{"compound": "W3GeSi5", "space_group": "Fmm2", "system": "point defect In_{Si} (next to 1 Ge, 4 Si and 5 W), 1 out of 15", "method": "hybrid DFT (HSE06)", "N(E) within ~0.4 eV of E_F [states/eV per atom]": 0.165}
{"compound": "γ-TiAl", "space_group": "P4/mmm", "system": "point defect Zr_{Al}, 1 out of 16", "method": "DFT (LDA)", "N(E) within ~0.4 eV of E_F [states/eV per atom]": 0.941}
{"compound": "TaNb15", "space_group": "Cmmm", "method": "r2SCAN+rVV10", "N(E) within ~0.4 eV of E_F [states/eV per atom]": 1.368}
{"compound": "TiPd2", "space_group": "I4/mmm", "system": "point defect Sn_{Pd}, 1 out of 18", "method": "hybrid DFT (HSE06)", "N(E) within ~0.4 eV of E_F [states/eV per atom]": 0.353}
{"compound": "Yb2CN2O2", "space_group": "P-3m1", "system": "B substituting for C, 1 in 4", "method": "r2SCAN+SOC", "N(E) within ~0.4 eV of E_F [states/eV per atom]": 2.419}
{"compound": "La6TiNbBi10", "space_group": "P-31m", "method": "DFT-PBEsol", "N(E) within ~0.4 eV of E_F [states/eV per atom]": 0.574, "enthalpy of mixing ΔH_mix from the P63/mcm end members La3TiBi5 and La3NbBi5 [meV/atom]": -0.329}
{"compound": "Sr3Pt7Zn2", "space_group": "C2/m", "method": "DFT-PBEsol", "N(E) within ~0.4 eV of E_F [states/eV per atom]": 0.462}
{"compound": "MgCd2Sn2Se5", "space_group": "Cm", "system": "neutral Se vacancy (next to 3 Cd and 3 Mg), 30-atom cell", "method": "DFT (r2SCAN)", "N(E) within ~0.4 eV of E_F [states/eV per atom]": 0.039}
{"compound": "Nb4AlC3", "space_group": "P63/mmc", "system": "point defect Cd_{Nb} (3-fold site), doped with 12.5% cadmium", "method": "hybrid DFT (HSE06)", "N(E) within ~0.4 eV of E_F [states/eV per atom]": 0.228}
{"compound": "filled beta-Mn-type Mo3Ni2N", "system": "point defect C_{N}, 1 out of 4", "method": "DFT-PBEsol", "remark": "doubtful: the average over energy may be far from the value at the Fermi level itself, and can even change the other way", "N(E) within ~0.4 eV of E_F [states/eV per atom]": 0.681}
{"compound": "Ti2Al", "space_group": "P-62m", "system": "neutral point defect V_{Ti} (next to 6 Al and 6 Ti), 36-atom supercell", "method": "HSEsol", "N(E) within ~0.4 eV of E_F [states/eV per atom]": 0.550}
{"compound": "CaMg8Al4", "space_group": "C2/m", "system": "neutral point defect V_{Mg} (14-fold site), 26-atom supercell", "method": "hybrid DFT (HSE06)", "N(E) within ~0.4 eV of E_F [states/eV per atom]": 0.352}
{"compound": "Ti2WMoSe8", "space_group": "Imm2", "method": "TM", "N(E) within ~0.4 eV of E_F [states/eV per atom]": 0.285}
{"compound": "TiNb8", "space_group": "I4/mmm", "method": "hybrid DFT (HSE06)", "N(E) within ~0.4 eV of E_F [states/eV per atom]": 1.188}
{"compound": "Cu6NbWTe8", "space_group": "P-4m2", "system": "neutral point defect V_{Cu} (site 2 of 3), 32-atom supercell", "method": "HSEsol", "remark": "doubtful: a missing or small moment may come from starting with too little spin, or none", "N(E) within ~0.4 eV of E_F [states/eV per atom]": 0.356}
{"compound": "TaNbRu4Co2", "space_group": "Pmm2", "system": "neutral point defect Co_{Ta}, 32-atom supercell", "method": "WC", "N(E) within ~0.4 eV of E_F [states/eV per atom]": 1.186, "spin polarisation near the Fermi level [%]": -2.92, "net spin magnetization integrated over the cell [μ_B]": 2.683, "highest spin magnetic moment among all atomic sites [μ_B]": 1.186}